Computed values

At the r²SCAN+rVV10//rev-vdW-DF2 level, the reaction MoO(acac)2* → Mo(acac)2* + O* on Mo(321) (acac: acetylacetonate) (remark: this method puts whole depositions too far uphill) shows a reaction energy (each species adsorbed separately) of -0.10 eV.